Simulation summary

## brownmillerite In$_2$Sr$_2$O$_5$ (Ima2, No. 46), substitutional Hg on the In site (Hg$_{\mathrm{In}}$) (6-fold site), 1/8 substitution
r2SCAN+rVV10 results
cell spin magnetic moment: 1 Bohr magnetons
largest atomic spin magnetic moment: 0.235 Bohr magnetons

## WMn$_3$O$_6$ (R3, No. 146), neutral vacant Mn site (Va$_{\mathrm{Mn}}$) (site 1 of 3), 40-atom host supercell
PBEsol results
cell spin magnetic moment: 23 Bohr magnetons
largest atomic spin magnetic moment: 4.060 Bohr magnetons

## GdVO4 (I41/a), Cl substituting for O, 1 in 16
r2SCAN results
cell spin magnetic moment: 29 Bohr magnetons
largest atomic spin magnetic moment: 6.758 Bohr magnetons

## yttrium triiodide, substitutional Hf on the Y site (Hf$_{\mathrm{Y}}$) in a sheet, 1/8 substitution
LDA results
cell spin magnetic moment: 1 Bohr magnetons
largest atomic spin magnetic moment: 0.469 Bohr magnetons

## ZnRu$_3$Mn$_3$P$_4$ (P$\bar{6}$m2, No. 187), substitutional Se on the P site (Se$_{\mathrm{P}}$) (9-fold site), 1/12 substitution
HSE06 results
cell spin magnetic moment: 31.94 Bohr magnetons
largest atomic spin magnetic moment: 3.688 Bohr magnetons

## ferroelectric lithium metaniobate, substitutional In on the Nb site (In$_{\mathrm{Nb}}$), 1/8 substitution
LDA results
cell spin magnetic moment: 2 Bohr magnetons
largest atomic spin magnetic moment: 0.469 Bohr magnetons

## Pb3SSeTe (P3m1), Bi substituting for Se (site 2 of 2), 1 in 6
HSE06 results
remark: doubtful
cell spin magnetic moment: 0.500 Bohr magnetons
largest atomic spin magnetic moment: 0.060 Bohr magnetons

## K3PtH5 (P4/mbm), Au substituting for Pt, 1 in 4
AM05 results
cell spin magnetic moment: 1 Bohr magnetons
largest atomic spin magnetic moment: 0.167 Bohr magnetons

## Bi$_2$SrO$_4$ (C2/m, No. 12), substitutional As on the O site (As$_{\mathrm{O}}$) (site 3 of 4), 1/16 substitution
LDA results
cell spin magnetic moment: 1 Bohr magnetons
largest atomic spin magnetic moment: 0.312 Bohr magnetons

## Al$_2$PAs (C2, No. 5), neutral vacant Al site (Va$_{\mathrm{Al}}$) (next to 2 As and 2 P), 36-atom host supercell
PBEsol results
remark: doubtful: the cell, or its vacuum, may be too small for this result
cell spin magnetic moment: 0.997 Bohr magnetons
largest atomic spin magnetic moment: 0.129 Bohr magnetons

## Zr$_2$HfS$_4$Se$_2$ (P$\bar{3}$m1, No. 164), substitutional As on the Se site (As$_{\mathrm{Se}}$), 1/8 substitution
r2SCAN+rVV10 results
remark: doubtful: the moment doesn't fit the electron count, so bands are partly filled on this k-mesh
cell spin magnetic moment: 0.750 Bohr magnetons
largest atomic spin magnetic moment: 0.236 Bohr magnetons

## Ag$_2$SrBaSb$_2$ (P$\bar{3}$m1, No. 164), neutral vacant Sb site (Va$_{\mathrm{Sb}}$), 24-atom host supercell
MS0 results
remark: doubtful: the moment doesn't fit the electron count, so bands are partly filled on this k-mesh
cell spin magnetic moment: 0.554 Bohr magnetons
largest atomic spin magnetic moment: 0.025 Bohr magnetons

## Ir$_7$Cr (Fm$\bar{3}$m, No. 225), substitutional Pt on the Ir site (Pt$_{\mathrm{Ir}}$) (next to 12 Ir), 1/28 substitution
HSE06 results
remark: doubtful
cell spin magnetic moment: 7.613 Bohr magnetons

## SnZn$_2$SiN$_4$ (I$\bar{4}$, No. 82), neutral Zn-on-Si antisite defect (Zn$_{\mathrm{Si}}$), 40-atom host supercell
BLYP+D3 results
remark: doubtful: the moment doesn't fit the electron count, so bands are partly filled on this k-mesh
cell spin magnetic moment: 1.293 Bohr magnetons
largest atomic spin magnetic moment: 0.155 Bohr magnetons

## Y2CI2 (P-3m1), neutral C vacancy, 45-atom cell
rVV10 results
remark: doubtful
cell spin magnetic moment: 0.485 Bohr magnetons
largest atomic spin magnetic moment: 0.015 Bohr magnetons

## chalcopyrite CuBS$_2$, substitutional Sn on the B site (Sn$_{\mathrm{B}}$), 1/8 substitution
Hartree-Fock results
remark: doubtful
cell spin magnetic moment: 0.500 Bohr magnetons
largest atomic spin magnetic moment: 0.117 Bohr magnetons

## AlGaHgTe$_4$ (I$\bar{4}$, No. 82), substitutional Ge on the Al site (Ge$_{\mathrm{Al}}$), 1/5 substitution
r2SCAN+D3(BJ)-ATM results
cell spin magnetic moment: 0.995 Bohr magnetons
largest atomic spin magnetic moment: 0.109 Bohr magnetons

## Sr3MnN3 (Cmcm), neutral Sr vacancy (site 2 of 2), 28-atom cell
r2SCAN results
cell spin magnetic moment: 0.001 Bohr magnetons
largest atomic spin magnetic moment: 1.431 Bohr magnetons

## β-selenious anhydride, substitutional Nb on the Se site (Nb$_{\mathrm{Se}}$) (site 1 of 2), 1/8 substitution
PBEsol+SOC results
cell spin magnetic moment: 0.997 Bohr magnetons
largest atomic spin magnetic moment: 0.699 Bohr magnetons
maximum absolute site-resolved orbital moment m$_{orb}$: 0.024 Bohr magnetons

## SrH$_2$PbO$_2$Br$_2$ (Cm, No. 8), substitutional N on the O site (N$_{\mathrm{O}}$) (2-fold site), 1/16 substitution
r2SCAN results
cell spin magnetic moment: 1 Bohr magnetons

## dinickel orthosilicate (Fd$\bar{3}$m, No. 227), substitutional Na on the Ni site (Na$_{\mathrm{Ni}}$), 1/16 substitution
r2SCAN+rVV10 results
cell spin magnetic moment: 29.07 Bohr magnetons
largest atomic spin magnetic moment: 1.660 Bohr magnetons

## HfIn$_2$Se$_3$ (P2$_1$/m, No. 11), neutral Hf interstitial (Hf$_{\mathrm{i}}$), 48-atom host supercell
optPBE-vdW results
remark: doubtful: the moment doesn't fit the electron count, so bands are partly filled on this k-mesh
cell spin magnetic moment: 0.716 Bohr magnetons
largest atomic spin magnetic moment: 0.172 Bohr magnetons

## WMnAl$_2$O$_8$ (Cmmm, No. 65), substitutional Mg on the Al site (Mg$_{\mathrm{Al}}$), 1/4 substitution
r2SCAN results
cell spin magnetic moment: 5.016 Bohr magnetons
largest atomic spin magnetic moment: 2.576 Bohr magnetons

## FeCu$_3$Se$_4$ (P$\bar{4}$3m, No. 215), substitutional Al on the Fe site (Al$_{\mathrm{Fe}}$), 1/4 substitution
HSE06 results
cell spin magnetic moment: 7 Bohr magnetons
largest atomic spin magnetic moment: 3.375 Bohr magnetons

## InGeS$_3$, substitutional Zn on the In site (Zn$_{\mathrm{In}}$) in a sheet, 1/8 substitution
HSE06 results
cell spin magnetic moment: 1 Bohr magnetons
largest atomic spin magnetic moment: 0.061 Bohr magnetons

## ZnCdMgS$_3$ (Cm, No. 8), substitutional Ga on the Cd site (Ga$_{\mathrm{Cd}}$), 16.7% Ga doping
r2SCAN+D3(BJ)-ATM results
remark: doubtful: the moment doesn't fit the electron count, so bands are partly filled on this k-mesh
cell spin magnetic moment: 0.889 Bohr magnetons
largest atomic spin magnetic moment: 0.240 Bohr magnetons

## ZnCuCsSe$_2$ (Cmme, No. 67), neutral Se-on-Cu antisite defect (Se$_{\mathrm{Cu}}$), 30-atom host supercell
PBEsol results
remark: doubtful
cell spin magnetic moment: 0.333 Bohr magnetons
largest atomic spin magnetic moment: 0.065 Bohr magnetons

## Ba4Hf3S10 (I4/mmm), Bi substituting for Hf (site 2 of 2), 1 in 6
r2SCAN results
remark: doubtful: the moment doesn't fit the electron count, so bands are partly filled on this k-mesh
cell spin magnetic moment: 0.723 Bohr magnetons
largest atomic spin magnetic moment: 0.059 Bohr magnetons

## Tl$_6$SBr$_4$ (P4/mnc, No. 128), substitutional Pb on the Tl site (Pb$_{\mathrm{Tl}}$) (site 1 of 2), 1/24 substitution
HISS results
remark: doubtful
cell spin magnetic moment: 1 Bohr magnetons

## Sc2S3 (Fddd), Sb substituting for S (site 2 of 2), 1 in 24
r2SCAN results
cell spin magnetic moment: 1 Bohr magnetons
largest atomic spin magnetic moment: 0.370 Bohr magnetons

## 6H-ZnS (P63mc), Ni substituting for Zn (site 2 of 3), 1 in 18
N12 results
cell spin magnetic moment: 2.001 Bohr magnetons
largest atomic spin magnetic moment: 1.191 Bohr magnetons

## o-lutetium manganite, substitutional Pb on the Mn site (Pb$_{\mathrm{Mn}}$), 25% Pb doping
PBEsol results
cell spin magnetic moment: 11 Bohr magnetons
largest atomic spin magnetic moment: 3.164 Bohr magnetons